When Ba<sub>3</sub>GeO [Pm-3m] is calculated with DFT-HSE06, the enthalpy of formation is -1.4 eV per atom. When Na<sub>6</sub>O<sub>2</sub>ClBr [Cmmm] is calculated with LAK (remark: doubtful: it includes the strain energy of another functional's geometry), the enthalpy of formation is -1.7 eV per atom. When RhNiSi<sub>3</sub>Ge [P2/m] is calculated with DFT-r2SCAN, the enthalpy of formation is -0.3 eV per atom. We ran r²SCAN+SOC on In2SiSTe2 [P3m1] (remark: doubtful: it includes the strain energy of another functional's geometry) and found that its enthalpy of formation is -0.2 eV per atom. We ran DFT-PBEsol on ScCoC<sub>2</sub> [P4/nmm] and found that its enthalpy of formation is -0.4 eV per atom. When WAu<sub>7</sub> [Fm-3m] is calculated with DFT (LDA) (remark: doubtful: it includes the strain energy of another functional's geometry), the enthalpy of formation is 0.4 eV per atom. When TaGeW<sub>2</sub>Si<sub>2</sub> [Amm2] is calculated with PET-OMAD-S (machine-learned potential), the enthalpy of formation is 0.0 eV per atom. When ScAuIn5 [P4/mmm] is calculated with DFT-PBEsol, the enthalpy of formation is -0.2 eV per atom.